First-principles data

Co1 Ni2 Sb4 Ti1 (space group P2/m)
functional: r2SCAN+rVV10
maximum on-site magnetic moment: 1.05 μB
saturation magnetic polarisation Js: 0.00 T
absolute DOS spin polarization at EF: 0.00 %
energy by which FM order is favored over the best competing order: -22 meV per magnetic atom

Fe1 O3 Rh1 (space group R3c)
functional: r2SCAN+U
maximum on-site magnetic moment: 3.88 μB
saturation magnetic polarisation Js: 0.00 T
energy by which FM order is favored over the best competing order: -123 meV per magnetic atom